DFT results

[HSE06 on r2SCAN geometries] AlN:Sn (P63mc, [Sn] = 3.0×10²¹ cm⁻³, 6.25% of Al sites), periodic array of neutral dopants, at the undoped r2SCAN lattice, no spin-orbit coupling (remark: not checked against measurements): supercell magnetic moment per dopant atom = 1 μB, magnetisation projected onto the Sn atom = 0.20 μB, magnetic moment on the atoms neighboring Sn = 0.46 μB
[HSE06 on r2SCAN geometries] GaP (F-43m) with C on 6.25% of the Ga sites (1.5×10²¹ cm⁻³), periodic array of neutral dopants, at the undoped r2SCAN lattice, no spin-orbit coupling (remark: not checked against measurements): supercell magnetic moment per dopant atom = 0.50 μB, magnetisation projected onto the C atom = 0.06 μB, magnetic moment on the atoms neighboring C = 0.09 μB
[TASK on r2SCAN geometries] F-43m phase of AlAs with Sn-for-Al substitution at 6.25% of the Al positions (doping level 1.4×10²¹ cm⁻³), periodic array of neutral dopants, at the undoped r2SCAN lattice, no spin-orbit coupling (remark: not checked against measurements; its carriers are neither clearly free nor bound): supercell magnetic moment per dopant atom = 0.90 μB, magnetisation projected onto the Sn atom = 0.15 μB, magnetic moment on the atoms neighboring Sn = 0.23 μB
[TASK on r2SCAN+rVV10 geometries] MoTe2 (2H polytype, P63/mmc) containing 4.1×10²⁰ N atoms per cm³ on 1.56% of its Te lattice sites, bulk layered crystal, periodic array of neutral dopants, at the undoped r2SCAN+rVV10 lattice, no spin-orbit coupling (remark: not checked against measurements; its carriers are neither clearly free nor bound): supercell magnetic moment per dopant atom = 0.93 μB, magnetisation projected onto the N atom = 0.13 μB, magnetic moment on the atoms neighboring N = -0.07 μB